DFT-r2SCAN gives ordered AlP0.25As0.375Sb0.375 (#156) (under uniaxial strain of -2.4% in the [0001] direction) an energy relative to the unstrained cell of 6.225 meV/atom and a uniaxial stress, positive in tension of -3.361 GPa.
DFT-PBEsol gives a two-dimensional (2D) nanosheet of InS (uniaxial strain εyy = +1.5%, y in-plane and ⊥ shortest lattice vector) an energy relative to the unstrained cell of 0.963 meV/atom and a uniaxial stress, positive in tension of 0.858 N/m.
PET-MAD-S 1.6 (machine-learned potential) predicts that ThCr2Si2-type BaRu2As2 (-0.75% (001) biaxial strain) has an energy relative to the unstrained cell of 1.241 meV/atom and a mean in-plane stress, positive in tension of -1.239 GPa.
GFN1-xTB (tight binding) predicts that ordered Ga0.5Al0.5P0.75As0.25 (#38) (under uniaxial strain of -1.2% in the [010] direction) has an energy relative to the unstrained cell of 0.917 meV/atom and a uniaxial stress, positive in tension of -1.129 GPa.
DFT-PBEsol gives wurtzite SiGe (P63mc) (-2.4% biaxial strain in the (11-20) plane) an energy relative to the unstrained cell of 14.79 meV/atom and a mean in-plane stress, positive in tension of -4.662 GPa.
MACE-MPA-0 (machine-learned potential) gives Mn4AuZn3 (P4/mmm) (+0.5% uniaxial strain along [100]) an energy relative to the unstrained cell of -0.006 meV/atom and a uniaxial stress, positive in tension of -0.026 GPa.
SevenNet-0 (machine-learned potential) gives AgIn (P-6m2) (-1% uniaxial strain along [11-20]) an energy relative to the unstrained cell of 0.022 meV/atom and a uniaxial stress, positive in tension of -0.034 GPa.
DFT-PBE gives ordered Hf0.25Ti0.25Zr0.5O2 (#111) (under uniaxial strain of +1.5% in the [001] direction) an energy relative to the unstrained cell of 1.906 meV/atom and a uniaxial stress, positive in tension of 3.631 GPa.
PET-OMat-S (machine-learned potential) predicts that FeCoNi (P3m1) (+0.5% biaxial strain in the (0001) plane) has an energy relative to the unstrained cell of 0.647 meV/atom and a mean in-plane stress, positive in tension of 1.842 GPa.
MACE-MPA-0 (machine-learned potential) predicts that spinel CoCr2O4 (Fd-3m) (-0.8% biaxial strain in the (001) plane) has an energy relative to the unstrained cell of 0.972 meV/atom and a mean in-plane stress, positive in tension of -1.810 GPa.
DFT-PBE predicts that MoSi3C4 (#8) (under uniaxial strain of -1% in the [001] direction) has an energy relative to the unstrained cell of 1.134 meV/atom and a uniaxial stress, positive in tension of -3.292 GPa.
SevenNet-l3i5 (machine-learned potential) gives FeCoPtNi (#47) ([010], [100] shear strain component = +4.5%) an energy relative to the unstrained cell of 9.043 meV/atom and a shear stress of 5.255 GPa.
GFN1-xTB (tight binding) predicts that In3Ga2AlP6 (#156) (+1.2% (0001) biaxial strain) has an energy relative to the unstrained cell of 2.824 meV/atom and a mean in-plane stress, positive in tension of 1.548 GPa.
PET-OMat-S (machine-learned potential) predicts that ordered Ge0.875Si0.125 (#35) (-1% (001) biaxial strain) has an energy relative to the unstrained cell of 2.095 meV/atom and a mean in-plane stress, positive in tension of -1.456 GPa.
DFT-r2SCAN gives ordered Hf0.5Zr0.5SiO4 (#21) (under uniaxial strain of +1% in the [100] direction) an energy relative to the unstrained cell of 0.690 meV/atom and a uniaxial stress, positive in tension of 1.953 GPa.
DFT-PBEsol predicts that tetragonal BaTiO3 (P4mm) (+2% biaxial strain in the (001) plane) has an energy relative to the unstrained cell of 9.032 meV/atom and a mean in-plane stress, positive in tension of 5.770 GPa.
PET-OMat-S (machine-learned potential) gives alpha-Si3N4 (#159) (-1% (0001) biaxial strain) an energy relative to the unstrained cell of 3.201 meV/atom and a mean in-plane stress, positive in tension of -4.782 GPa.
PET-OMat-S (machine-learned potential) predicts that TaTiRu3Co3 (P4mm) (-2% biaxial strain in the (001) plane) has an energy relative to the unstrained cell of 8.406 meV/atom and a mean in-plane stress, positive in tension of -5.475 GPa.
SevenNet-0 (machine-learned potential) predicts that VCo2NiSi2 (Pmc21) (+1.6% biaxial strain in the (001) plane) has an energy relative to the unstrained cell of 3.026 meV/atom and a mean in-plane stress, positive in tension of 2.421 GPa.
GFN1-xTB (tight binding) predicts that Bi3SbTe6 (#160) (-0.8% (0001) biaxial strain) has an energy relative to the unstrained cell of 0.708 meV/atom and a mean in-plane stress, positive in tension of -0.471 GPa.
Tersoff (force field) gives GeSi4 (R-3m) (+1.5% uniaxial strain along [1-100]) an energy relative to the unstrained cell of 2.062 meV/atom and a uniaxial stress, positive in tension of 2.140 GPa.
PET-OMat-S (machine-learned potential) predicts that MoPt2Si3 (Pmc21) (-1.5% uniaxial strain along [001]) has an energy relative to the unstrained cell of 2.387 meV/atom and a uniaxial stress, positive in tension of -3.510 GPa.
PET-MAD-S 1.6 (machine-learned potential) gives Hf2ZrRuN4 (#47) (+1.6% (001) biaxial strain, out-of-plane dimension fixed) an energy relative to the unstrained cell of 9.917 meV/atom and a mean in-plane stress, positive in tension of 8.570 GPa.
DFT-PBE gives YInAl2O6 (#155) (-3% (0001) biaxial strain, out-of-plane dimension fixed) an energy relative to the unstrained cell of 32.58 meV/atom and a mean in-plane stress, positive in tension of -17.68 GPa.
DFT-PBEsol predicts that YBa2Cu3O7 (#47) (-4.5% (010) biaxial strain) (remark: doubtful) has an energy relative to the unstrained cell of 38.30 meV/atom.
GFN1-xTB (tight binding) gives Ge9Si7 (Pm) (-1.2% biaxial strain in the (100) plane) an energy relative to the unstrained cell of 3.004 meV/atom and a mean in-plane stress, positive in tension of -1.740 GPa.
Stillinger-Weber (force field) gives ordered ZnSe0.5S0.25Te0.25 (#6) (+0.75% (010) biaxial strain) an energy relative to the unstrained cell of 1.120 meV/atom and a mean in-plane stress, positive in tension of 0.990 GPa.
DFT-PBEsol gives MgCdZn4O6 (#156) (under uniaxial strain of +0.5% in the [1-100] direction) an energy relative to the unstrained cell of 0.090 meV/atom and a uniaxial stress, positive in tension of 0.499 GPa.
MACE-MPA-0 (machine-learned potential) gives β-Mg2P2O7 (-1.6% (001) biaxial strain) an energy relative to the unstrained cell of 3.319 meV/atom and a mean in-plane stress, positive in tension of -3.085 GPa.
PBEsol+D3(BJ) predicts that RbCaInP2 (#115) (+2.4% (001) biaxial strain) has an energy relative to the unstrained cell of 7.315 meV/atom and a mean in-plane stress, positive in tension of 1.570 GPa.
DFT-PBE gives TiMoSi4 (#22) (+4.5% [001] uniaxial strain, lateral dimensions fixed) (remark: doubtful) an energy relative to the unstrained cell of 28.86 meV/atom.
DFT (LDA) gives AlSiGeTaO8 (#119) (-0.5% (001) biaxial strain) an energy relative to the unstrained cell of 0.836 meV/atom and a mean in-plane stress, positive in tension of -2.345 GPa.